Simulation summary

Q: What does GW (G₀W₀@HSE06) give for Fe3AlInSi3 (P-1) ((001)-plane biaxial strain: +1%) (remark: doubtful)?
A: The theoretical band gap is 1.1 eV.